First-principles data

| Crystal | Case | Theory | Result |
|---|---|---|---|
| zinc-blende GeSi | B_Ge, ordered alloy, -1 charge state, Td symmetry | HSE06 at r2SCAN's lattice | average B–Si bond length (4 bonds of the defect B, 64-site supercell, single k-point) 2.097 Å |
| silicon (Si) | B_Si-Li_i complex, charge state 0, C_3v symmetry | RPBE at r2SCAN's lattice | average B–Si bond length (4 bonds of the defect B, 64-site supercell, single k-point) 2.122 Å; bond length r(Li–B) at the defect centre (64-site cell, one-point Brillouin-zone sampling) 2.224 Å |